rev-vdW-DF2 run on MoO2(acac)2 adsorbed on Mo(321) precovered with 16.2 B per nm², 1.67 nm² cell, acac: acetylacetonate (remark: this method missed its lab check on clean surfaces) finished: adsorbate binding energy (negative = attractive) = -4.17 eV
HSE06 ΔSCF run on amorphous SiO2 on amorphous InGaZnO4 (model 2), Si atom (bonded to 3 O at 1.61 to 1.62 Å and 1 N at 1.71 Å; bonded to the added N; 3.3 Å into the amorphous SiO2 from the interface) at an O vacancy with added N (charge 0; spin moment 1 μB; 1.8 Å into the amorphous SiO2 from the interface) in a stack (remark: atoms' shifts narrowly missed their lab check; one small model of the interface; the mean of any spin-split line; the frozen core made Si's shifts 12% too large in test molecules) finished: Si 2p chemical shift from the average binding energy in the bulk-like region of the amorphous SiO₂ in the absence of the defect = -1.20 eV
transition-state theory with Eckart tunneling on r²SCAN-D4//ωB97X-D3(BJ) run on gas-phase ligand exchange Ru(Me-amd)2(CO)2 + SiH(CH3)3 → RuH(Me-amd)(CO)2 + Si(CH3)3(N(C(CH3)(NCH3))(CH3)), Me-amd: N,N'-dimethylacetamidinate (remark: not checked against measurements; part of the path wasn't followed, so the barrier may be higher) finished: log10 k at 100 °C (high-pressure limit, k in cm³ molecule⁻¹ s⁻¹) = -30.8, log10 k at 200 °C (high-pressure limit, k in cm³ molecule⁻¹ s⁻¹) = -27.9, log10 k at 300 °C (high-pressure limit, k in cm³ molecule⁻¹ s⁻¹) = -26.0, log10 k at 400 °C (high-pressure limit, k in cm³ molecule⁻¹ s⁻¹) = -24.6
HSE06 ΔSCF on r²SCAN geometries run on amorphous In-Ga-Zn oxide (In:Ga:Zn = 1:4:1), defect-free, quenched sample 5 (remark: such values missed their lab check; a learned potential made the glass) finished: offset of the average oxygen 1s minus indium 3d binding-energy difference from the crystalline In₂O₃ value = 0.11 eV, offset of the mean oxygen 1s minus gallium 2p binding-energy difference from the crystalline beta-Ga₂O₃ value = -0.27 eV, offset of the average oxygen 1s minus zinc 2p binding-energy difference from the crystalline ZnO value = -0.14 eV